r2SCAN meta-GGA run on ordered Hf0.25Zr0.75Co in Pmmm, orthorhombic finished: stiffness matrix element C11 = 237 GPa, stiffness matrix element C12 = 86.4 GPa, stiffness matrix element C13 = 86.9 GPa, stiffness matrix element C22 = 231 GPa, stiffness matrix element C23 = 93.8 GPa, stiffness matrix element C33 = 231 GPa
r2SCAN shifted to the HSE06 gap run on Ba7Ag(BO3)6 in P-1, triclinic finished: 589 nm refractive index for polarization 29° off the c-axis = 1.47, n(589 nm) at 16° from the a axis = 1.97, refractive index at 589 nm nearly normal to the ac plane = 2.43
r2SCAN meta-GGA run on LaPt2CuGa in I-4m2, tetragonal finished: rigidity modulus = 19.1 GPa, Young's modulus of elasticity = 54.5 GPa, Poisson coefficient = 0.43, crystal density = 11.5 g/cm3, bulk modulus B = 124 GPa, universal anisotropy index A^U = 1.0
r2SCAN meta-GGA run on CuPd2S4 in Fd-3m finished: real part of the dielectric function at 633 nm = 4.4, ε2 at 633 nm = 26
r2SCAN meta-GGA run on Th3AmO8 in R-3m, rhombohedral finished: heat of formation = -3.90 eV atom⁻¹
r2SCAN meta-GGA run on Rh3Zn3Sb in R-3m, rhombohedral finished: reflectance at 450 nm = 54 %, reflectance at 550 nm = 60 %, reflectance at 633 nm = 64 %, reflectance at 650 nm = 64 %
r2SCAN+rVV10 run on Hg2SnSe4 in I-42m, tetragonal finished: minimum tin–selenium bond distance d_min = 2.55 Å, minimum mercury–selenium bond distance d_min = 2.67 Å
r2SCAN+rVV10 run on V3O2Te4 in C2/m finished: volume magnetization μ0M = 0.29 T, DOS spin polarization at EF = 76 %